Computed values

Formula & Case & Method & Remark & Result \\
\hline
tetragonal (P42/nmc) phase of HfO$_2$ doped with Mg on 3.12% of cation sites, with 1.56% of the O sites vacant for charge compensation & in-plane lattice fixed to the polar phase's (111) plane at +3% biaxial strain, most stable orientation of this phase, one Hf$_{31}$MgO$_{63}$ special quasirandom structure & r²SCAN+rVV10 & the tetragonal cell is distorted, and is tetragonal only on average & effective coordination number of magnesium 4.9; mean bond length around Mg 2.079 Å; effective coordination number of hafnium 6.3; mean bond length around Hf 2.121 Å; effective coordination number of oxygen 3.2; mean bond length around O 2.122 Å \\
monoclinic (P21/c) Hf0.5Zr0.5O2 with Mg on 3.12% of the cation sites and compensating vacancies on 1.56% of the O sites & clamped to the polar phase's (111) plane at +1% biaxial strain, in its own lowest orientation, one quasi-random Zr16Hf15MgO63 cell & r²SCAN+rVV10 & - & effective coordination number of magnesium 5.7; mean bond length around Mg 2.102 Å; effective coordination number of hafnium 6.6; mean bond length around Hf 2.119 Å; effective coordination number of zirconium 6.6; mean bond length around Zr 2.130 Å \\
ZrO$_2$ with the monoclinic P21/c structure, Mg acceptors on 3.12% of the cation sublattice, O-site vacancies (1.56%) providing charge compensation & in-plane lattice fixed to the polar phase's (111) plane at +2% biaxial strain, most stable orientation of this phase, one Zr$_{31}$MgO$_{63}$ special quasirandom structure & r²SCAN+rVV10 & - & effective coordination number of magnesium 5.5; mean bond length around Mg 2.109 Å; effective coordination number of zirconium 6.6; mean bond length around Zr 2.136 Å; effective coordination number of oxygen 3.4; mean bond length around O 2.133 Å \\